DFT results

## the second transition state in the aqueous cleavage of the Y-O bond of Y(OH)2(H2O)-OSi(OH)3 (a cluster model of a silicate of Y) by HCl, 3 further explicit waters, etchant at 1 mol/L, its parts already together, a path on which the metal first binds the new group; at this point: Y-O breaks
ωB97M-V/SMD//B3LYP-D4 results
Wiberg bond index (WBI) for the Y-O bond to the departing group: 0.10
IAO atomic charge at the Y centre: 1.36 e
leaving O atom charge (IAO): -1.05 e

## the third transition state in the aqueous cleavage of the Y-O bond of YF2(H2O)-OY(OH)2(H2O) (a cluster model of Y2O3) by F⁻, 3 further explicit waters, etchant at 1 mol/L, a path on which the metal first binds the new group; at this point: Y-O breaks
ωB97M-V/SMD//B3LYP-D4 results
Wiberg bond index (WBI) for the Y-O bond to the departing group: 0.09
IAO atomic charge at the Y centre: 1.56 e
leaving O atom charge (IAO): -0.70 e

## second transition state for Y–O bond breaking in Y2O3 wet etching by aqueous HF with H3O⁺ (cluster model Y(OH)2(H2O)-OY(OH)2(H2O)), 3 further explicit waters, etchant at 1 mol/L, its parts already together, a path on which the metal first binds the new group; at this point: 2 H transfers
ωB97M-V/SMD//B3LYP-D4 results
Wiberg bond index (WBI) for the Y-O bond to the departing group: 0.23
IAO atomic charge at the Y centre: 1.57 e
leaving O atom charge (IAO): -0.69 e

## YCl2(H2O)-OY(OH)2(H2O) cluster model of Y2O3 in the second intermediate state of yttrium–oxygen bond scission by HF2⁻ in water, 3 further explicit waters, etchant at 1 mol/L, a path on which the metal first binds the new group; at this point: with the bond whole and a new group other than water on the metal
ωB97M-V/SMD//B3LYP-D4 results
Wiberg bond index (WBI) for the Y-O bond to the departing group: 0.45
IAO atomic charge at the Y centre: 1.20 e
leaving O atom charge (IAO): -0.84 e

## reaction intermediate for cleavage of the Y–O bond in Y(OH)F(H2O)-OY(OH)2(H2O) (Y2O3 cluster model) by HCl in aqueous solution, 3 further explicit waters, etchant at 1 mol/L, its parts already together, a path on which the metal first binds the new group; at this point: with the bond whole and a new group other than water on the metal
ωB97M-V/SMD//B3LYP-D4 results
Wiberg bond index (WBI) for the Y-O bond to the departing group: 0.46
IAO atomic charge at the Y centre: 1.37 e
leaving O atom charge (IAO): -0.82 e
Wiberg bond index of the newly formed Y–Cl bond: 0.63